A Mg atom (bonded to 10 C, and to O of the surface) of intact adsorbed Mg(EtCp)2 on α-cristobalite SiO2(101) surface with 4.9 single silanol groups per nm² (surface concentration Γ = 0.61 nm⁻²) was studied in r2SCAN+rVV10, where its minimum Mg–C bond length equals 2.35 Å, its longest Mg–C bond length equals 2.48 Å, its magnesium–oxygen bond distance to the surface equals 2.22 Å and its height above the topmost non-hydrogen atom of the adsorbate-free surface equals 2.0 Å.

A Mg atom (bonded to 4 C, and to 2 Ru of the surface) of intact adsorbed MgCp2 on bare, unpassivated (110) RuAl (surface concentration Γ = 1.00 nm⁻²) was studied in r2SCAN+rVV10 (remark: partly dissociated, with a bond stretched by over 18%; at best metastable, as a reacted form is lower), where its minimum Mg–C bond length equals 2.40 Å, its longest Mg–C bond length equals 2.42 Å, its magnesium–ruthenium bond distance to the surface equals 2.71 Å and its height above the topmost non-hydrogen atom of the adsorbate-free surface equals 2.4 Å.

Within r2SCAN+rVV10, a Mg atom (bonded to 6 C, and to 3 Rh of the surface) of intact adsorbed MgCp2 on bare Rh(111) (coverage 1.01 per nm²) (remark: partly dissociated, with a bond stretched by over 18%; at best metastable, as a reacted form is lower) is found to have a minimum Mg–C bond length of 2.38 Å, a longest Mg–C bond length of 2.48 Å, a shortest adsorbate–surface Mg–Rh distance of 2.61 Å, a longest Mg–Rh bond length to the surface of 2.73 Å and a height above the topmost non-hydrogen atom of the adsorbate-free surface of 2.2 Å.